Calculated properties

formula; space group; case; theory; remark; result
Mo2ZrN3; P-3m1; -2% biaxial strain in the (0001) plane; GGA-PBE; -; volume 10.5 Å3/atom
SnSe; -; sheet; GGA-PBE; doubtful; conduction-band effective mass 0.12 m₀
NbSnBaKO6; F-43m; -; HSE06@PBE; -; calculated VBM–CBM gap 5.13 eV
Ti2SeS; Imm2; +1.5% biaxial strain in the (100) plane, other dimensions held; GGA-PBE; -; "average nearest-neighbor distance 2.551 angstrom; minimum first-shell distance around Ti 2.544 angstrom; longest Ti–X distance (X = first-shell neighbor) 2.600 angstrom"
Mo2Ga3 intermetallic; P4/m; -; GGA-PBE; -; electronic DOS in a window of about ±0.2 eV centered on the Fermi energy 0.622 states/eV per atom
HfWN2 (hafnium tungsten nitride); P-6m2; -; PET-OMat-S (machine-learned potential); -; "c44 152.7 GPa; Poisson's ratio from the Hill-averaged bulk and shear moduli 0.304; v_L (polycrystal) 5.772 km s⁻¹; isotropic aggregate V_S 3.065 km s⁻¹; Debye temperature Θ_D from the average sound velocity 460.7 K"
TiAu2CO; Amm2; -; GGA-PBEsol; -; E_form 0.29 eV atom⁻¹
Ga2AlSb3; P3m1; -0.8% biaxial strain in the (0001) plane; GGA-PBE; doubtful: the gap is so narrow that the bands may be crossed or inverted; calculated VBM–CBM gap 0.11 eV
Ca2TiVO6 (calcium titanium vanadium oxide); P4/mmm; at p = 6 GPa; GGA-PBE; -; near-E_F spin polarization 39.89 %
NiPt3Pd2Au2 intermetallic; Fmm2; +0.75% equibiaxial strain in (010); GGA-PBE; -; "electronic DOS in a window of about ±0.2 eV centered on the Fermi energy 1.361 states/eV per atom; near-E_F spin polarization -43.32 %; maximum spin magnetic moment on a single atom 0.846 μB; strain-induced change in total energy 1.861 meV per atom; average in-plane stress (tensile positive) 2.291 GPa"
Sr2CaCl6 (strontium calcium chloride); I4/mmm; -; PET-MAD-S 1.6 (machine-learned potential); -; E_form -2.60 eV atom⁻¹
Sc3PrB4O12; R32; -; MACE-MPA-0+D3(BJ) (machine-learned potential); -; "VRH shear modulus G 42.43 GPa; Young's modulus E in the Hill approximation 115.9 GPa; c11 261.8 GPa; c12 145.1 GPa; c13 89.38 GPa; c33 173.0 GPa"
Li2ZrMoO4 (lithium zirconium molybdenum oxide); P-6m2; -; GGA-PBEsol; -; electronic DOS in a window of about ±0.2 eV centered on the Fermi energy 0.653 states/eV per atom
VMoN2 (vanadium molybdenum nitride); P-6m2; at the lattice parameters of TiMoN2; PET-OMAD-S (machine-learned potential); -; wavenumber of the lowest-lying optical phonon at the Brillouin zone centre (negative if imaginary) 215.6 1/cm
RhCo2Pt3 intermetallic; P4/mmm; [100] axis strained uniaxially by -0.5%; MACE-MPA-0 (machine-learned potential); -; "strain-induced change in total energy 0.341 meV per atom; applied uniaxial stress (σ > 0 for tension) -1.572 GPa"
Cd4S3Se; C2/m; (001) in-plane biaxial strain of -1.5%, no out-of-plane cell relaxation; r²SCAN; -; "average nearest-neighbor distance 2.699 angstrom; minimum first-shell distance around Se 2.777 angstrom; longest Se–X distance (X = first-shell neighbor) 2.793 angstrom"